DFT results

compound  symmetry  system  theory  result
TaWAl6  C2/m  -  PET-MAD-S 1.6 (machine-learned potential)  lowest optical phonon at the zone centre (negative if imaginary) 120.7 cm⁻¹
trigonal Pt2VSe4Te2  P-3m1  under an applied pressure of 4 GPa  MS2  density of states within about 0.2 eV of the Fermi level 0.316 states/eV per atom; spin polarisation near the Fermi level 45.73 %; largest spin moment on one atom 1.753 μB